Calculated properties

Sc_i in amorphous La2O3, charge state +3, averaged over the lowest-energy site in each cell
functional: r²SCAN
remark: a learned potential made the glass
Bader charge on the Sc atom: 2.05 e
total magnetic moment: 0.0 Bohr magnetons

WN (tungsten mononitride) in Pm-3m, Pt_N
functional: r²SCAN
Bader charge on Pt: -0.64 e
local magnetic moment on Pt: 0 Bohr magnetons
relaxation volume ΔV_rel: 11.0 Å³
minimum Pt-N distance: 2.37 Å
minimum Pt-W distance: 2.52 Å

inverse spinel zinc orthostannate in P4122, Mo_Zn, at the 4a Wyckoff position, CN = 6 (O), d_avg = 2.13 Å, Δμi = 0 for all exchanged species, referenced to the pure elements
functional: rev-vdW-DF2 with HSE06 band edges
remark: a lower state may be missing; an unsure finite-size correction; not checked against measurements
formation energy ΔEf with the Fermi level at the center of the bandgap: -1.22 eV
lowest-formation-energy charge state at midgap: 3 e

amorphous In-Zn oxide (In:Zn = 1:2), Zn atom (bonded to 4 O; to 5 O without the defect; 2.33 Å from the defect) at an O vacancy holding one H (charge +1; as H on metal; the missing O was bonded to 2 In and 2 Zn; nearest metals Zn at 1.9 Å, In at 2.0 Å, Zn at 2.3 Å, In at 2.4 Å and Zn at 3.3 Å)
functional: LAK on r2SCAN geometries
remark: such values missed their lab check; a learned potential made the glass
⁶⁷Zn C_Q: 20.4 MHz

dissociative ionization of gaseous AlH(NiPr2) into Al(NiPr2) + H⁺ + 2 e⁻ by electron impact
functional: CCSD(T)//ωB97X-D3(BJ)
remark: not checked against measurements
thermodynamic threshold (T = 0 K): 15.35 eV

4H-SiC in P63mc, interstitial Au, 4H polytype, charge +2, spin 1/2, about Cs symmetry, nucleus: Si with 4 C at 1.83 to 1.90 Å, 1.83 Å from the atom with the most spin
functional: HSE
remark: the isotropic part lacks core polarization
²⁹Si A-tensor principal component of least magnitude: 21.5 MHz
median-magnitude eigenvalue of A(²⁹Si): 21.6 MHz
²⁹Si HF tensor principal value Aii (largest in magnitude): 22.3 MHz

orthorhombic Hf0.5Zr0.5O2 sandwiched between two TiN(111) electrodes with 5.6 extra O/nm², O atom (bonded to 2 Hf at 2.16 to 2.17 Å and 2 Zr at 2.26 to 2.28 Å; 2.7 Å from the defect's centre; 3.8 Å into the orthorhombic Hf0.5Zr0.5O2 from the electrode's outer plane that the polarization points towards) at interstitial Cl (1.5 Å into the orthorhombic Hf0.5Zr0.5O2 from the electrode's outer plane that the polarization points towards) in a stack
functional: r²SCAN
remark: one small model of the interface; the oxide has a head-to-head domain wall; includes a wider rearrangement of the stack; atoms move off their sites
ground-state Bader charge of O: -1.35 e

hydroxylated wz-ZnO(0001) (5.6 μ-OH nm⁻²), C atom (in C2H6Al; bonded to 3 H and Al; C-Al 2.02 Å) of reacted AlMe3 (split into C2H6Al (on O) and CH3 (on Zn)), areal coverage of 0.92 per square nanometer
functional: HSE06 ΔSCF on r2SCAN+rVV10 geometries
remark: its lab check passed, but had no case like this; the slab has an unscreened polarization field; the slab's own field lowers the top's lines by roughly 0.2 eV against the substrate's; other products may be lower
C 1s binding energy (referenced to the vacuum level of the adsorbate-free surface, calibrated to one measured line): 286.68 eV

Si at the Σ13 symmetric tilt grain boundary of bcc W with boundary plane (431) and tilt axis [-111], lowest-energy interstitial site, one solute atom per 1.02 nm²
functional: r²SCAN
remark: this method missed its lab check
solute segregation energy, referenced to a substitutional site in bulk W (negative values favour segregation): -0.57 eV

rhombohedral lanthanum aluminate in R-3c, N_O–N_O pair, charge +4, C1 symmetry, atom: the other of the defect's two N, with 1 N and 2 La as neighbours
functional: r²SCAN
remark: the structure may be metastable in r2SCAN
Einstein wavenumber ν̃_E in the stiffest direction with the remaining atoms held fixed: 1614 cm⁻¹
single-atom vibrational frequency along the axis of intermediate stiffness with all other atoms frozen: 353 cm⁻¹
Einstein-oscillator wavenumber ν̃_E for one atom vibrating along its axis of smallest force constant in an otherwise rigid lattice: 296 cm⁻¹

Ag in Fm-3m, Ga on Ag's site at the 1/2⟨110⟩ edge dislocation, Burgers vector 1/2⟨110⟩, line along ⟨112⟩, glide plane (111), one defect per 9.9 Å of line
functional: RPBE on PBEsol geometries
remark: the same calculation in r2SCAN missed its lab check
defect–dislocation binding energy, positive for attraction: 0.12 eV

interstitial O near the interface of amorphous HfO2 on amorphous InGaZnO4, 5.5 Å into the amorphous HfO2 from interface 2, bonded to 2 Hf + 1 O at charge +2, bonded to 3 Hf at charge -2
functional: HISS
remark: one site in one model; a metastable level in HSE06; not converged with the cell's size; its depth differs with its charge; the same calculation in HSE06 missed its lab check
ε(-1/-2) − E_VBM, a-InGaZnO4: 2.42 eV

amorphous InGaO_x (In/Ga = 3/1), O atom (of a hydroxyl; neighbours In at 2.19 Å (which has 6 O), In at 2.24 Å (6 O), In at 2.48 Å (6 O); H at 0.979 Å; 0.98 Å from the defect) at interstitial H (charge +1; as a hydroxyl; nearest metals In at 2.5 Å, In at 2.7 Å, In at 2.9 Å, In at 3.0 Å and In at 3.1 Å), broadening of 1 eV, energy axis shifted so the ZnO peak matches experiment
functional: r2SCAN with a full core hole
remark: such values missed their lab check; a learned potential made the glass
E_onset (O K-edge, σ = 0.25 Mb): 533.10 eV
O K-edge absorption centroid position in the 528–548 eV window: 539.15 eV
oxygen K-edge absorption peak energy (1st of 3 peaks): 536.2 eV
O K-edge absorption peak energy (2nd of 3 peaks): 538.5 eV
oxygen K-edge NEXAFS peak position (3rd peak out of 3): 540.3 eV

reaction AlCpI* → Al(Cp)* + I* on Al/Cu-terminated η2-CuAl(001) (axes b < c < a)
functional: rev-vdW-DF2
remark: this method missed its lab check; an adsorbate has partly split
transition-state energy relative to the adsorbed reactant: 0.33 eV

NiSi2 (nickel disilicide) in Fm-3m, Li_Ni
functional: optB86b-vdW on r2SCAN geometries
remark: not checked against measurements
defect formation energy of dissolved Li, chemical potentials fixed by bulk Li and bulk Ni: 2.35 eV

monoclinic HfO2 in P21/c, Sr on Hf's site next to interstitial Cu, charge 0, spin 1/2, about C1 symmetry, nucleus: Sr with 7 O at 2.27 to 2.48 Å, part of the defect, 3.04 Å from the atom with the most spin
functional: PBEsol on HSE06 geometries
remark: the isotropic part lacks core polarization
isotropic HFC of ⁸⁷Sr: 0.76 MHz
axial hyperfine constant b(⁸⁷Sr) (with A∥ = a + 2b): 0.04 MHz